crystal, method, shortest P–O distance [Å], shortest Ti–O distance [Å], shortest Sr–O distance [Å]
NZP-type SrTi4(PO4)6, r²SCAN, 1.53, 1.87, 2.56